Calculated properties

Crystal  System  Method  Remark  Result
clean surface of Al₂O₃ in the amorphous phase  surface O atom (bonded to 2 Al, and to Si of the adsorbate; 0.1 Å above the adsorbate-free surface's top heavy atom) beside reacted SiH4 (split into SiH3 (on O) and H (on Al)), θ = 0.90 nm⁻²  r2SCAN on r2SCAN+rVV10 geometries  one small patch, and a learned potential made the glass; other products may be lower  initial-state Bader charge of O (no core hole) -1.67 e; Bader charge on core-ionised O, counting the hole's positive charge -0.96 e
gaseous HfCl3(NHMe)  name: trichloro(methylamido)hafnium  binary-encounter-Bethe (BEB) theory on Hartree-Fock orbitals with an ωB97M-V threshold  not checked against measurements; Hartree-Fock's electronic state may differ from DFT's  σ_max (total electron-impact ionization) 17.4 Å²; E(σ_max) for electron-impact ionization 74 eV
free pair of neutral helium and rubidium atoms  lowest-energy state found, with respect to the isolated atoms  scalar-relativistic PBE0  not checked against measurements  interaction potential at an internuclear distance of 2.2 Å 0.461 eV; interaction potential at an internuclear distance of 2.4 Å 0.268 eV; interaction potential at an internuclear distance of 2.6 Å 0.172 eV; interaction potential at an internuclear distance of 2.8 Å 0.120 eV; interaction potential at an internuclear distance of 3 Å 0.088 eV; interaction potential at an internuclear distance of 3.25 Å 0.062 eV
atomic O adsorbed on Ru(0001) precovered with 0.6 cymene per nm²  1.59 nm² cell, cymene: p-cymene  RPBE//rev-vdW-DF2  the same calculation in rev-vdW-DF2 missed its lab check on clean surfaces; the clean surface's cell may differ in width  weakening of adsorption relative to the clean surface (positive if weaker) -0.06 eV